First-principles data

[r2SCAN+U] NiSnTeO₆ (space group P3̄1c), (0001) slab, outermost layer a half-occupied layer of Sn, subsurface 3 O: Sn surface-atom displacement along the outward normal, referenced to the slab center = 0.01 Å
[r²SCAN] Ruddlesden–Popper La₄Co₃O₁₀ (space group P2₁/c), (101̄) slab, outermost layer O (out of LaO₂), subsurface La₀.₅O₀.₅ (out of LaO₂), La₀.₅O₁.₅ (out of LaO₂), Co, LaO (out of LaO₂), O, Co, O, LaO₂, Co, LaO₂, LaO₂, Co, LaO₂ and O: specific surface energy = 1.42 J/m2
[r2SCAN with HSE06 band edges] TiGe2O6 (space group C2/c), Ti on Ge's site: unpaired-electron count n_unp at a net charge of +3 = 1, unpaired-electron count n_unp at a net charge of +2 = 0.00, unpaired-electron count n_unp at a net charge of +1 = 1, unpaired-electron count n_unp at a net charge of 0 = 0.00
[HSE] rutile tin dioxide (space group P4₂/mnm), nitrogen substitutional on oxygen adjacent to a tantalum substitutional on tin: pair binding energy (positive means attraction) for (N_{O}–Ta_{Sn})• formed from N_{O}× + Ta_{Sn}• = -0.17 eV, pair binding energy (positive means attraction) for (N_{O}–Ta_{Sn})× formed from N_{O}′ + Ta_{Sn}• = 0.78 eV